Computed values

## reaction Mo((CH3)3CN)2(N(CH3)2)2* + O* → Mo((CH3)3CN)2(CH3NCH2)(N(CH3)2)* + OH* on Mo(321)
rev-vdW-DF2 results
remark: this method puts whole depositions too far uphill
ΔE of reaction with adsorbates at infinite separation: -0.74 eV

## OH-terminated amorphous HfO₂ (6.7 OH nm⁻²), reaction O-H* + HfCl4 → O-HfCl3* + HCl at a full inhibitor layer of 2,2,6,6-tetramethyl-3,5-heptanedione (enol) (bound by Hthd + OH* → C11H19O2* + H2O; 1.7 per nm²), lateral cell area: 1.19 nm²
rev-vdW-DF2//r²SCAN+rVV10 results
remark: not checked against measurements; a surface atom is drawn up, over an unknown barrier; one patch of a glass that a learned potential made
reaction energy from the separated reactants to the separated products: 0.83 eV

## OH-terminated amorphous SiO₂ (4.1 OH nm⁻²), reaction Al(iBu)3 → AlC8H18* + C4H9* (Al(iBu)3 = triisobutylaluminium), lateral cell area: 1.45 nm²
ωB97M-V//r²SCAN+rVV10 results
remark: not checked against measurements; one patch of a glass that a learned potential made; the slab has a lower form
reaction energy to the adsorbed products relative to the separated reactants (annealed surface): -2.03 eV

## Si(110) slab with one H adsorbed on each Si atom of the top layer, reaction Si-H* + GeH4 → Si-GeH3* + H2, lateral cell area: 1.25 nm²
HSE06-D3(BJ)//r²SCAN+rVV10 results
remark: not checked against measurements
reaction energy (from the separated reactants to the separated products, with the product in its lowest form found): -0.33 eV

## OH-terminated amorphous Al₂O₃ (7.2 OH nm⁻²), reaction OH* + EtSH → SEt* + H2O (EtSH = ethanethiol), lateral cell area: 1.11 nm²
ωB97M-V//r²SCAN+rVV10 results
remark: not checked against measurements; one patch of a glass that a learned potential made; other bonds change too; the slab has a lower form
final-state energy with products adsorbed, relative to reactants at infinite separation: -0.07 eV
reaction energy from the separated reactants to the separated products: 0.98 eV
desorption energy of the gaseous by-product: 1.05 eV

## reaction Rh(EtCp)* → Rh(cyclo[C(CHCH3)CHCHCHCH])* + H* on Rh(111)
rev-vdW-DF2 results
remark: this method puts whole depositions too far uphill
ΔE of reaction with adsorbates at infinite separation: -0.28 eV

## SiI₂CH₃(a) → CH₃(a) + SiI₂(a) at the Si-terminated WSi₂(112) surface, tetragonal polymorph
rev-vdW-DF2 results
remark: not checked against measurements; a pose with a barely broken bond is lower
ΔE of reaction with adsorbates at infinite separation: -0.33 eV

## fragmentation of adsorbed Ti(CH₃)₂ into Ti(CH₃) and CH₃ adspecies on Al-terminated Al₃Ti(110)
optB88-vdW//rev-vdW-DF2 results
remark: this method puts whole depositions too far uphill
ΔE of reaction with adsorbates at infinite separation: 0.63 eV